{"compound": "Ir", "space_group": "R-3m", "system": "(0001) surface, 13.3 Å film", "lab value": "bulk Ir (phase not stated): band gap = 0 eV (metallic, no gap)", "method": "HISS", "calculated band gap [eV]": 0.00}
{"compound": "Fe₄Pd₄Ni₅", "system": "(100) thin film, thickness ≈ 9 Å, indices referred to the ordered cell, Pt substituted for the outermost Fe", "method": "HSE06", "calculated band gap [eV]": 0.00}
{"compound": "MgLaCuP2", "space_group": "P3m1", "method": "AM05", "calculated band gap [eV]": 0.49}
{"compound": "BaCu₂Al (10-10) surface", "space_group": "P6₃/mmc, hexagonal", "system": "slab thickness = 7.4 Å", "method": "PBEsol", "calculated band gap [eV]": 0.00}
{"compound": "Cs2PoCl2Br4", "space_group": "I4/mmm", "method": "HSE06", "calculated band gap [eV]": 3.57}
{"compound": "La2YNi2B2N3", "space_group": "I4/mmm", "system": "(100) surface, 3.6 Å film", "method": "HISS", "calculated band gap [eV]": 0.00}
{"compound": "BaPdBiSb", "space_group": "Cmcm", "method": "optB88-vdW", "calculated band gap [eV]": 0.00}
{"compound": "Ti₄N", "space_group": "Cmmm, orthorhombic", "method": "HSE06", "calculated band gap [eV]": 0.00}
{"compound": "SrSiAs₂ (110) surface", "space_group": "I-42d, tetragonal", "system": "slab thickness = 5.0 Å", "method": "GW (G0W0@r2SCAN)", "calculated band gap [eV]": 2.65}
{"compound": "Sr₅Ta₃SbO₁₅", "space_group": "P3m1, trigonal", "method": "PBEsol", "calculated band gap [eV]": 2.56}
{"compound": "InNbO4", "space_group": "C2/m", "method": "r2SCAN", "calculated band gap [eV]": 3.99}
{"compound": "Mg2ZnO3", "system": "(001) film, about 13 Å thick ({100} on the underlying cubic axes), with Cu for the outermost Zn", "method": "LDA", "calculated band gap [eV]": 0.00}
{"compound": "MnP-type IrSi", "method": "HSE06", "calculated band gap [eV]": 0.00}
{"compound": "Ba₂IrNiZn₆", "space_group": "R-3m, rhombohedral", "method": "LDA", "calculated band gap [eV]": 0.00}
{"compound": "NaGaAs", "space_group": "C2/m", "system": "(001) surface, 21.3 Å film", "method": "vdW-DF-C09", "calculated band gap [eV]": 0.31}
{"compound": "Sc₂Au₄ZnGa (10-10) surface", "space_group": "R-3m, rhombohedral", "system": "slab thickness = 5.3 Å", "method": "PBEsol", "calculated band gap [eV]": 0.00}